LC-ωPBE-D3(BJ)/SMD//B3LYP-D4 run on the aqueous oxidation of the Cd-Se bond of Cd(OH)(H2O)2-SeH (a cluster model of CdSe) by Br2, 3 further explicit waters, etchant at 1 mol/L, multistep oxidation (remark: this method missed its lab check; the vibrations don't confirm a saddle; includes the metal's uptake of water; the metal may hold too few waters) finished: relative free energy ΔG of the Cd–Se bond-breaking transition state TS5 at 25 °C (separated reactants taken as zero) = -100.8 kJ mol⁻¹
r2SCAN run on amorphous In-Ga-Zn oxide (In:Ga:Zn = 4:1:1), In atom (with a share of the trapped electrons; neighbours O at 2.20, 2.21, 2.23 and 2.34 Å; nearest metal Ga at 2.82 Å; 4.95 Å from the defect) at an O vacancy holding one H (charge -1; as H on metal; the missing O was bonded to 2 In, 1 Ga and 1 Zn; nearest metals Zn at 2.0 Å, In at 2.2 Å, In at 2.3 Å, Ga at 2.5 Å and Ga at 3.3 Å) (remark: not checked against measurements; a learned potential made the glass; it may ionize in a larger cell; metals trap two of the electrons, and in HSE06 such forms are almost never as stable as charge +1; without the cell's charged background, about 0.2 eV higher per unit of positive charge; with the core hole its sign may differ) finished: ΔEB(In 1s, initial state) with respect to the pristine-film In average = 0.22 eV, initial-state indium 1s core-electron binding energy minus that of the same atom without the defect = 0.05 eV
PBEsol at r2SCAN's lattice run on BN in F-43m, S on N's site next to Si on B's site, charge 0, Cs symmetry (remark: may depend on the cell's size and k-points) finished: d_min(Si–N) at the defect = 1.657 angstrom
ωB97M-V/SMD//B3LYP-D4 run on Si-Br scission by OH⁻ (aq., Si(SiH₃)₃-Br cluster for post-halogen-etch Si), microsolvated by 2 additional H2O, c(etchant) = 1 mol/L, direct path without an adduct (remark: this method missed its lab check; the change with temperature is unreliable; rough, as its top isn't a saddle) finished: Gibbs energy of activation at 80 °C taken as the largest increase from the reactants or any preceding minimum = 41.8 kJ mol⁻¹, log10 of the per-bond transition state theory rate in s⁻¹ at 80 °C in 1 M etchant = 6.7
HSE06 on r2SCAN geometries run on a-In-Ga-O (cation ratio In:Ga = 1:2), O atom (bonded to 2 In and 2 Ga; 3.36 Å from the defect) at interstitial H (charge +1; as a hydroxyl; nearest metals Ga at 2.4 Å, In at 2.6 Å, In at 2.7 Å, In at 2.9 Å and Ga at 3.1 Å) (remark: such values missed their lab check; a learned potential made the glass) finished: NQCC C_Q for ¹⁷O = 5.12 MHz
r2SCAN+rVV10 run on SnS-type monolayer of Pb₂SeTe (Pb and Se above, Pb and Te below), uniform switching path, fixed lattice constants (remark: not checked against measurements) finished: polarization switching barrier = 5.50 meV per 4-atom cell
ωB97X-D3(BJ) run on oxidative addition reaction CoCl₂ + N₂H₄ → Co(NH₂)₂Cl₂ in the gas phase (remark: a ground state's spin is unsure) finished: ΔS_rxn at 298 K and 1 bar = -118.8 J/(mol K), change in zero-point energy on reaction = -14.1 kJ mol⁻¹
r2SCAN run on bixbyite diindium trioxide, V_In-N_O complex, In site, CN = 6 (O), d_avg = 2.19 Å, M = 1 μB (q = +1), 2 μB (q = 0), metastable at q = +1 (remark: one charge is never the lowest (negative U)) finished: configuration-coordinate difference ΔQ between the q = +1 and q = 0 equilibrium geometries = 4.24 amu^½ Å, maximum displacement of any atom between the q = +1 and q = 0 geometries = 0.53 angstrom
HSE06 run on elemental silicon (Si), Zn_Si-Zn_Si complex, lowest-energy configuration for each charge state finished: relaxation volume ΔV_rel of the -1 charge state, Fermi energy at the valence band edge = 7.0 Å3, relaxation volume ΔV_rel of the -1 charge state, Fermi energy at the conduction band edge = 9.8 Å3, min. slope of formation energy vs. (001) biaxial tensile strain across orientational variants of the defect, q = -1, EF = VBM = -77 meV/%, upper bound over defect orientations of the formation energy change per unit tensile biaxial strain in the (001) plane, charge -1, Fermi level at VBM = -42 meV/%, strain derivative of the defect formation energy for uniaxial stress along [110] (tensile strain positive), charge state -1, EF at the VBM, minimum over defect orientations = -106 meV/%, upper limit over orientations of the formation energy vs. tensile strain slope, uniaxial stress along [110], charge -1, Fermi energy at the valence band edge = 34 meV/%
r2SCAN+rVV10 run on clean Rh(111), band of the skeletal bend at N bonded to two C and two Rh (mixed with the rock of CH3 bonded to N; symmetric Rh-N stretch of N bonded to two C and two Rh; one mode per cell) at the reacting site after the step SiMe3(NMe2) → SiMe3* + NMe2*, 1.0 nm² surface cell (remark: the product may have lower forms) finished: relative weight of the specified vibration in the band = 50 %
r2SCAN+rVV10 run on (0001)-oriented β-Si₃N₄ with 6.0 NH₂ and 6.0 NH surface species per nm², gain peak (mostly the N-H stretch of hydrogen-bonded NH bonded to Mo and Si) in the infrared difference spectrum (after less before, reacting groups only, field normal to the surface, 20 cm-1 line width) of the step N-H* + Mo(NtBu)2(NMe2)2 → N-Mo(NtBu)2(NMe2)* + HNMe2, 1.5 nm² surface cell (remark: not checked against measurements; the product may have lower forms) finished: IR intensity increase ΔI per cell, as one line of the same peak height = 63 km/mol
r2SCAN+rVV10 on rescaled r2SCAN geometries run on tungsten monocarbide (WC) in P6̄m2, Pᵢ, kick-out configuration with P on the C site, in equilibrium with 1 bar PH₃ and 1 bar H₂, provided no compound precipitates (remark: not checked against measurements; the small cell strains the interstitial, raising its energy) finished: common logarithm of the equilibrium P-to-host atom ratio in solid solution at 100 °C = -78.1, common logarithm of the equilibrium P-to-host atom ratio in solid solution at 400 °C = -42.9, common logarithm of the equilibrium P-to-host atom ratio in solid solution at 800 °C = -26.5
rev-vdW-DF2 run on H adatom on the mixed Ru/Si-terminated (110) surface of CsCl-type RuSi with 6.2 P per nm² preadsorbed, supercell area of 0.97 nm² finished: shortest H–Ru bond length between adsorbate and surface = 1.63 angstrom
r2SCAN on HSE06 geometries run on wurtzite AlN in P63mc, C on N's site next to Ca on Al's site, charge -1, spin 1/2, about C3v symmetry, nucleus: Al with 4 N at 1.87 to 1.89 Å, 4.16 Å from the atom with the most spin, mean of 6 alike (remark: the isotropic part lacks core polarization) finished: a_iso(²⁷Al) = 1.21 MHz, ²⁷Al anisotropic hyperfine constant b (A∥ = a + 2b) = 0.51 MHz
HISS run on V_O + H near the interface of a-HfO₂ on a-Al₂O₃, within non-crystalline Al₂O₃, 0.9 Å from interface no. 1 (remark: one site in one model; a lower structure may be missing; the passivant doesn't stay bonded at the defect; includes a wider rearrangement of the stack; its depth differs with its charge; not checked against measurements) finished: Eb(H) at constant q = +2 (vs. free H atom, Eb > 0 means bound) = 1.00 eV
harmonic transition-state theory on r2SCAN+rVV10//rev-vdW-DF2 run on the reaction Al(N(CH3)2)Br* → AlBr* + N(CH3)2* on Al-terminated D023-ZrAl3(110) (remark: the same calculation in rev-vdW-DF2 missed its lab check on barriers) finished: decadic logarithm of the forward rate coefficient in s⁻¹ at 200 °C = 3.2, decadic logarithm of the forward rate coefficient in s⁻¹ at 300 °C = 5.0, decadic logarithm of the forward rate coefficient in s⁻¹ at 400 °C = 6.3, 300 °C reverse rate constant per site at unit coverages, log10(k/s⁻¹) = 5.7
optB88-vdW on rev-vdW-DF2 geometries run on clean Co(0001), ordered monolayer of the phosphonic acid C7H9O3P (R-PO(OH)2 → RPO3H* + ½ H2, R = benzyl), packing density 4.76 molecules/nm², 2 per supercell (remark: not checked against measurements; uncertain by about 0.2 μB) finished: change in the ferromagnetic slab's spin magnetic moment on monolayer formation = -0.1 μB per molecule
ωB97M-V//ωB97X-D3(BJ) run on gas-phase dissociation RhCp(CO)(thf)⁻ (in loosely held pieces) → RhCp(thf)⁻ (as loosely held pieces) + CO, thf: tetrahydrofuran (remark: not checked against measurements; a ground state's spin is unsure) finished: 0 K dissociation energy = 2.73 eV
r2SCAN run on amorphous In-Ga oxide (In:Ga = 1:5), O atom (bonded to 1 In and 2 Ga; to 2 In and 2 Ga without the defect; 2.70 Å from the defect) at interstitial H (charge -1; as H on metal; nearest metals In at 1.8 Å, In at 2.0 Å, Ga at 2.8 Å, Ga at 2.8 Å and In at 3.2 Å) (remark: such values missed their lab check; a learned potential made the glass; usually not the lowest form at this charge; includes a lasting rearrangement of the glass) finished: NQCC C_Q for ¹⁷O = 3.55 MHz, quadrupole asymmetry parameter η = 0.89
harmonic transition-state theory on optB88-vdW//rev-vdW-DF2 run on splitting of surface-bound N₂H₄ into 2 surface-bound NH₂ fragments on the (110) face of molybdenum already carrying 1.8 CH₂CHCHCH₂ per square nanometer, supercell area of 1.12 nm² (remark: the same calculation in rev-vdW-DF2 missed its lab check on clean surfaces' barriers; the layer has a lower arrangement that the search missed) finished: decadic logarithm of the forward rate coefficient in s⁻¹ at 200 °C = 11.8, decadic logarithm of the forward rate coefficient in s⁻¹ at 300 °C = 12.0, decadic logarithm of the forward rate coefficient in s⁻¹ at 400 °C = 12.2, 300 °C reverse rate constant per site at unit coverages, log10(k/s⁻¹) = -15.5
PBEsol run on hydroxylated monoclinic HfO2(-111), with 2.3 terminal OH and 2.3 bridging OH per nm², band of the bend of CH bonded to two C and Ru (mixed with the C-C stretch of CH bonded to two C and Ru; the 3rd highest in wavenumber of 4 such; 3 modes per cell) at the reacting site after the step O-H* + Ru(EtCp)(dmpd) → O-Ru(EtCp)* + Hdmpd (dmpd = 2,4-dimethylpentadienyl), 1.3 nm² cell (remark: not checked against measurements; the product may have lower forms) finished: IR intensity per cell with the field normal to the surface = 2.7 km/mol
r2SCAN run on zinc-blende InP in F-43m, Mg on In's site next to Se on P's site, in its lowest form at each charge finished: relaxation volume of the defect with charge 0 = 3.5 Å3, strain derivative of the formation energy in charge state 0 under tensile biaxial strain in the (001) plane = -13 meV/%, strain derivative of the defect formation energy for uniaxial stress along [110] (tensile strain positive), charge state 0, minimum over defect orientations = -9 meV/%, rate of change of the formation energy with uniaxial-stress tensile strain along [110], q = 0, highest value over orientations = -5 meV/%
r2SCAN-D4/SMD//B3LYP-D4 run on F⁻-induced Si–N bond scission in Si(OH)₃-NHSiH₃ (a cluster representing silicon nitride) in water, 4 extra explicit H2O, [etchant] = 1 M, associative alternative to the lowest pathway found (remark: this method missed its lab check; ωB97M-V's Si-N barriers are far below those from measured etch rates) finished: Gibbs energy of activation at 25 °C taken as the largest increase from the reactants or any preceding minimum = 47.8 kJ mol⁻¹
r2SCAN on r2SCAN+rVV10 geometries run on hydroxylated wurtzite ZnO(0001) surface with 5.6 OH per nm² in bridge sites, In atom (in C2H7InNO; bonded to O and N, and to 2 O of the surface) of the adsorbed product of the step O-In(NMe2)2* + H2O → O-In(NMe2)(OH)* + HNMe2 (earlier: In(NMe2)3 monomer binds at O-H and loses NMe2 as HNMe2), coverage 0.92 × 10¹⁴ cm⁻² (remark: the slab has an unscreened polarization field; the product may have lower forms) finished: ground-state Bader charge of In = 1.76 e, Bader charge on core-ionised In, counting the hole's positive charge = 2.18 e, change in adsorbate Bader electron population from the ground state to the core-hole state (overestimates electron transfer) = 0.35